{"compound": "slab model of the monoclinic HfO2 (100) surface (P21/c, free-standing, 6 cation layers)", "system": "27 Å² surface cell with 2 O chemisorbed on each side of the slab in a peroxide configuration", "method": "PBEsol on r²SCAN+rVV10 geometries", "remark": "not checked against measurements", "E_surf (mean of both faces, relative to the crystal and free O2 at 0 K) [J m-2]": 2.02, "relative energy ΔE taking the bulk m-phase (P21/c) and isolated O2 at 0 K as zero [meV per cation]": 571.9, "ΔE per O added as peroxide (from bare film + O2, ΔE < 0 favourable) [eV]": 0.175, "abs. face-to-face vacuum-level offset [eV]": 0.01}
{"compound": "unsupported (010) nanosheet comprising 5 cationic layers of antipolar Pbca-ZrO2", "system": "bare slab, Miller indices for a 10.1 × 5.3 × 5.1 Å cell", "method": "LDA on r²SCAN+rVV10 geometries", "remark": "not checked against measurements", "E_surf (mean of both faces) [J m-2]": 1.80, "ΔE vs. bulk monoclinic (P21/c) [meV per cation]": 602.7, "bulk energy difference ΔE, parent phase minus monoclinic (P21/c) phase [meV per cation]": 26.4, "abs. face-to-face vacuum-level offset [eV]": 0.00}
{"compound": "vacuum-separated Hf0.5Zr0.5O2 (010) slab containing 6 cation planes and constructed from the non-centrosymmetric orthorhombic structure (space group Pca2_1)", "system": "polarization along c, alternating Hf/Zr cation planes, 27 Å² surface cell with 1 O added per face in a peroxo configuration", "method": "r²SCAN on r²SCAN+rVV10 geometries", "remark": "not checked against measurements", "E_surf (mean of both faces, relative to the crystal and free O2 at 0 K) [J m-2]": 2.01, "relative energy ΔE taking the bulk m-phase (P21/c) and isolated O2 at 0 K as zero [meV per cation]": 610.6, "bulk energy difference ΔE, parent phase minus monoclinic (P21/c) phase [meV per cation]": 54.6, "ΔE per O added as peroxide (from bare film + O2, ΔE < 0 favourable) [eV]": 0.084, "abs. face-to-face vacuum-level offset [eV]": 0.11}